Formula	Symmetry	Theory	Heat of formation [eV per atom]
Zn₃MoO₅	Pca2₁	r²SCAN	-1.75
PrZn₃WN₅	P2₁/c	r²SCAN	-0.59
Eu₃Cu₂Se₄	C2/c	r²SCAN	-1.53
Cr2Sn	P4/nmm	r2SCAN+rVV10	0.16
CuCo₃O₄	I4̄2m	r2SCAN+U	-1.05
AlSi	P2/m	r²SCAN	0.10
Sc₂RhO₅	C2/m	r²SCAN	-2.59
Cu2In2O5	Pna21	r²SCAN	-1.35
TcClF₃	P2₁/c	r2SCAN+rVV10	-2.02
CoNi₂B	Pnma	GGA-PBEsol	-0.23
Y₂Ni₂S₅	R3	r2SCAN+rVV10	-1.51
NiCoScF7	Pna21	r2SCAN+U+rVV10	-3.08
RbNbO₃	P6₃/mmc	r²SCAN	-2.64
FeCoPd₃Ge₃	P3̄1m	r²SCAN	-0.26
SrGaSn₅	C2/m	r²SCAN	-0.18
TiV₂S₇	P2₁/m	r2SCAN+rVV10	-1.08
Cu₂NiO₃	P1̄	r2SCAN+U+rVV10	-0.93
Cu2TcF6	P-31m	r²SCAN	-1.87
GaGe₃N₅	Pm	r²SCAN	-0.23
CaAg₄MgO₄	P3̄m1	r²SCAN	-1.23
Sc₂SiSe₅	P6₃/mmc	r2SCAN+rVV10	-1.27
BaCaPtAs₂	Pmmn	r²SCAN	-1.16
Lu₂Zn₂O₅	P6₃/mmc	r²SCAN	-2.71
Ge₄S₇F₂	C2	r2SCAN+rVV10	-0.80